Simulation summary

Q: What does HSEsol give for Sr3ZrTi2O9 in P4/mmm?
A: The computed lowest direct bandgap is 3.519 eV.

Q: What does vdW-DF-C09 give for ZrAg2BaTe4 in No. 35 (at 2 gigapascals)?
A: The volume per atom is 30 Å³/atom.

Task: estimate the PBE result for PtRu2 in P-3m1.
Answer: electronic density of states near the Fermi level (within about 0.2 eV) 1.031 states/eV per atom and average band velocity magnitude at EF 5.209 10⁵ m/s

Q: What does optB88-vdW give for PbSn3Se2Te2 in No. 139 ((001) biaxial strain, ε = -3%)?
A: The strain-induced change in total energy is 25.00 meV/atom and the mean in-plane stress (negative in compression) is -4.606 GPa.